PBEsol run on WN (P63mc, no. 186), ε_biax = +1.6% in the (0001) plane finished: density of states N(E) averaged over approximately E_F ± 0.4 eV = 0.378 states/eV per atom, avg. in-plane stress (+ = tension) = 9.281 GPa
LDA run on W3ZrS7Te (P3m1, no. 156) finished: density of states N(E) averaged over approximately E_F ± 0.4 eV = 0.151 states/eV per atom